{"compound": "SrSb2HfO6", "space_group": "R3, #146", "method": "GGA-PBEsol", "modulus of rigidity (Hill average) [GPa]": 18.30, "Hill Young's modulus E_H [GPa]": 44.82, "C11 [GPa]": 92.51, "C12 [GPa]": 53.61, "C13 [GPa]": 3.32}